Computed values

| formula | space group | theory | remark | energy relative to the composition-weighted average of Co5Ni3B4 and Fe5Ni3B4 in their Amm2 forms [meV per atom] |
|---|---|---|---|---|
| Fe4CoNi3B4 | Amm2 | r2SCAN meta-GGA | doubtful: it includes the strain energy of another functional's geometry | -10.96 |